DFT results

According to PBE+U, orthorhombic lithium vanadium oxide Li3VO3 (Fmm2) has a formation energy of -2.12 eV per atom.

At the PBE level, anatase (TiO2) shows a formation energy of -3.03 eV per atom. In the lab, it shows a formation enthalpy of -939.7 kJ/mol (anatase, 298 K).

According to PET-MAD-S 1.6 (machine-learned potential), tetragonal lanthanum yttrium copper sulfide LaYCuS4 (I4mm) has a formation energy of -1.74 eV per atom.

At the PBEsol level, NaSnIBr2 (P4/mmm) shows a formation energy of -1.08 eV per atom.

According to rev-vdW-DF2, trigonal ordered Hg0.5Zn0.5S (P-3m1) has a formation energy of -0.37 eV per atom.

At the LDA level, trigonal In3Al3P2Sb4 (P3m1) (remark: doubtful: it includes the strain energy of another functional's geometry) shows a formation energy of -0.19 eV per atom.

At the PBEsol level, orthorhombic ordered NaCoP0.25As0.75 (Pmm2) shows a formation energy of -0.38 eV per atom.

According to LDA, tetragonal sodium bismuth arsenide Na6BiAs (P4/mmm) has a formation energy of -0.43 eV per atom.